Computed values

r²SCAN predicts that crystalline NbZr on amorphous ZrO2 with 4.5 O/nm² between them (remark: a learned potential made the glass; this method failed its lab check) has an effective work function of the metal on the dielectric of 3.516 eV.